Calculated properties

Task: estimate the one-shot HSE06 on r2SCAN+rVV10 orbitals and geometries result for a free-standing (010) film of 6 cation layers cut from non-polar orthorhombic (Pbcn) ZrO2 (indexed on a 5.0 × 5.6 × 5.2 Å cell, with 2 H2O taken up on each face per 26 Å² cell) (remark: not checked against measurements; the Pbcn crystal isn't quite a minimum; the bare film is only metastable; it may have no barrier to the lower form; sensitive to the arrangement of H; only metastable).
Answer: change in ionization potential relative to the bare film (from the bulk VBM, averaged over both surfaces) 1.13 eV

Q: What does ωB97M-V/SMD//B3LYP-D4 give for the second transition state in the aqueous cleavage of the Si-P bond of SiH2(OH)-PH2 (a cluster model of phosphorus-doped silicon) by HF2⁻ with NH4⁺ (3 further explicit waters, etchant at 1 mol/L, its parts already together, associative path; at this point: Si-P breaks and 2 H transfers)?
A: The Wiberg bond order (WBO) of the silicon–phosphorus bond to the leaving group is 0.54, the intrinsic atomic orbital partial charge on the central silicon atom is 1.24 e and the partial charge on the leaving phosphorus from intrinsic atomic orbital analysis is -0.21 e.